Calculated properties

Compound & Symmetry & System & Theory & Remark & Result \\
\hline
Fe(110) with an adatom & - & reaction Fe* + 2 HCl(g) + TMEDA(g) → FeCl2(TMEDA)(g) + H2(g) (TMEDA = tetramethylethylenediamine) at the added Fe atom (originally bonded to 4 Fe), 1.44 nm² cell & RPBE//r2SCAN+rVV10 & not checked against measurements & overall reaction energy, normalized per atom removed -1.56 eV \\
hydroxylated α-cristobalite SiO2(101) (single silanols, 4.9 OH/nm²) & - & band of the O-H stretch of hydrogen-bonded OH2 bonded to Mg (one mode per cell) at the reacting site before the step Mg-O-H* + HfCl4 → Mg-O-HfCl3* + HCl (earlier: MgCp2 binds at O-H and loses Cp as CpH, then H2O replaces the grafted group's Cp with OH, releasing CpH), computational cell 1.6 nm² in area & DFT (PBEsol) & not checked against measurements; other bonds also changed, which the equation doesn't show & infrared intensity I⊥ (per cell, field perpendicular to the surface plane) 290 km/mol \\
O vacancy in the vicinity of the a-SiO2/a-Al2O3 interface & - & in the amorphous Al2O3, 0.5 Å away from interface 2 & HSE06 hybrid DFT & one site in one model; a metastable level; includes a wider rearrangement of the stack; a lower structure may be missing; this method missed its lab check & ε(+2/+1) − E_VBM, a-Al2O3 3.93 eV \\
Ni1 Si2 & Fm-3m, cubic & one extra Cd atom, on a Si site, having kicked out the Si atom & r2SCAN meta-GGA & - & Bader charge on Cd 0.28 e; atomic magnetic moment of cadmium 0 μ_B; relaxation volume 24.9 Å^3; shortest Cd-Ni interatomic distance 2.53 angstrom; shortest Cd-Si interatomic distance 2.63 angstrom \\
R3m-phase InGaZnO4 doped on the In site at La/(La + In) = 11.1 at.% (1.4×10²¹ La atoms/cm³) & - & crystal with separate Ga and Zn layers, periodically repeated neutral dopants, lattice parameters fixed at the undoped r2SCAN values & r2SCAN meta-GGA & not checked against measurements & ⟨Δa/a⟩ expected on full cell relaxation 0.480 %; relative change in lattice parameter c on relaxing the cell -0.240 %; lattice strain ε⊥c for an unconstrained cell 0.840 %; fractional lattice constant change divided by dopant number density 3.52 Å^3; calculated shift in band-gap energy when only the dopants' lattice strain is included -0.037 eV \\
orthorhombic HfO2(100) slab supported on non-crystalline Al2O3 & - & model's 57 O atoms bonded to three Al in the amorphous Al2O3 in a stack & PBEsol on HSE06 geometries & atoms' shifts narrowly missed their lab check; one small model of the interface & avg. initial-state O 1s CLS vs. mean BE in the a-Al2O3 interior 0.07 eV; minimum O 1s binding energy shift without final-state screening, measured from the average line inside the amorphous Al2O3 -0.73 eV; maximum initial-state O 1s core-level shift relative to the mean line inside the amorphous Al2O3 1.01 eV \\
amorphous In-Ga-Zn oxide (In:Ga:Zn = 2:3:1) & - & Ga atom (bonded to 5 O and 1 H; to 5 O without the defect; 1.80 Å from the defect) at an O vacancy with one H 4.2 Å away (charge -1; as H on metal; the missing O was bonded to 2 In and 2 Ga; the metals nearest to the vacant site are In at 1.6 Å, Zn at 1.8 Å, Ga at 1.9 Å, Ga at 3.1 Å and Ga at 3.6 Å) & LAK on r2SCAN geometries & such values missed their lab check; a learned potential made the glass; it may ionize in a larger cell; metals trap two of the electrons, and in HSE06 such forms are almost never as stable as charge +1 & gallium-71 quadrupolar coupling C_Q 15.8 MHz \\
Ge at the (21-31) twin boundary in hcp Ru & - & one solute atom per 0.93 nm² & r2SCAN meta-GGA & this method missed its lab check & ΔE_seg for the most stable segregation site, bulk Ru substitutional reference (negative = attractive) -1.05 eV \\
layered hexagonal (held flat) ZnO with Na on 16.7% of the cation sites and Y on 16.7% of the cation sites & - & stress-free, one quasi-random Zn32Na8Y8O48 cell & r2SCAN+rVV10 & - & effective number of nearest neighbors of Zn 4.1; mean bond length around Zn 2.024 angstrom; effective number of nearest neighbors of Na 4.7; mean bond length around Na 2.272 angstrom; effective number of nearest neighbors of Y 5.0; mean bond length around Y 2.205 angstrom \\
amorphous InZnO_x (In/Zn = 1/5) & - & O atom (bonded to 4 Zn; 3.62 Å from the defect) at interstitial H (charge -1; as H on metal; nearest metals Zn at 1.7 Å, In at 1.9 Å, In at 2.8 Å, Zn at 2.8 Å and Zn at 2.9 Å) & LAK on r2SCAN geometries & such values missed their lab check; a learned potential made the glass; usually not the lowest form at this charge; the sign means little, as η is near 1 & ¹⁷O quadrupole coupling C_Q (eQV_zz/h) -0.63 MHz \\
aminated m-HfO2(001) (3.8 μ-NH2/nm², 3.8 μ-OH/nm²) + 5.7 adsorbed HF/nm² & - & removal of one surface atom as H2O(g), periodic surface cell, 1.05 nm² in area & r2SCAN+rVV10 & not checked against measurements; a rebuilt layer, which a real surface needn't reach; an upper bound; the starting surface has a lower form & minimum removal energy over the sites sampled, any ligands coming from the surface 1.68 eV \\
sapphire (Al2O3) & - & Co_i defect, charge state +1, 2 unpaired electrons & DFT (PBEsol) & - & Co–O interatomic distance (6 closest O neighbours) 2.05 angstrom; Co–O bond-stretching force constant (6 nearest O neighbours) 6.6 eV/Å²; Co–Al interatomic distance (2 closest Al neighbours) 2.18 angstrom; Co–Al bond-stretching force constant (2 nearest Al neighbours) 9.8 eV/Å² \\
clean (101) face of TiO2 in the anatase structure & - & Ti atom (bonded to 4 Cl, and to 2 O of the surface) of intact adsorbed TiCl4, adsorbed at an areal density of 0.86/nm² & r2SCAN ΔSCF on r2SCAN+rVV10 geometries & its lab check passed, but had no case like this; less sure for a transition metal in a compound & EB(Ti 2p3/2) − EB(substrate Ti 2p3/2) -0.02 eV; Ti 2p3/2 initial-state shift vs. the substrate line 0.23 eV; core-hole screening contribution to the Ti 2p3/2 BE shift relative to the substrate signal -0.25 eV \\
the reaction HF* → F* + H* on Al/Cu-terminated η2-CuAl(001) (axes b < c < a) & - & - & harmonic transition-state theory on optB88-vdW//rev-vdW-DF2 & the same calculation in rev-vdW-DF2 missed its lab check on barriers & log10 of the rate constant of the forward reaction in s⁻¹ at 200 °C 13.0; log10 of the rate constant of the forward reaction in s⁻¹ at 300 °C 13.1; log10 of the rate constant of the forward reaction in s⁻¹ at 400 °C 13.1; log10 of the backward rate constant in site⁻¹ s⁻¹ at 300 °C and unit coverages -4.0; log10 of the reactive uptake coefficient per gas-surface collision at T = 300 °C 0.0 \\
elementary step Zr(C2H4)Br3* → ZrBr3* + C2H4* on the Al-terminated D0₂₃-ZrAl3(110) slab & - & - & harmonic transition-state theory on optB88-vdW//rev-vdW-DF2 & the same calculation in rev-vdW-DF2 missed its lab check on barriers & log10 of the rate constant of the forward reaction in s⁻¹ at 200 °C 4.5; log10 of the rate constant of the forward reaction in s⁻¹ at 300 °C 6.0; log10 of the rate constant of the forward reaction in s⁻¹ at 400 °C 7.1; log10 of the backward rate constant in site⁻¹ s⁻¹ at 300 °C and unit coverages 9.5 \\
borosilicate glass with a 4:15 molar ratio of boron to silicon (model composition Si30B8O72) & - & one HF molecule, at one cell's bottleneck, in a ring of 8 Si and 8 O atoms, centred 2.22 Å from the nearest atom of the undisturbed glass, closest contact H to O 1.70 Å & transition-state theory on r2SCAN+rVV10 & not checked against measurements; the glass is a bond-switching model; uncertain by an order of magnitude or more; a real film may be far more permeable & log₁₀ gas permeability in mol·m/(m²·s·Pa), that cell, dilute limit, 200 °C -14.8; log₁₀ gas permeability in mol·m/(m²·s·Pa), that cell, dilute limit, 400 °C -14.7; log₁₀ gas permeability in mol·m/(m²·s·Pa), that cell, dilute limit, 900 °C -14.5 \\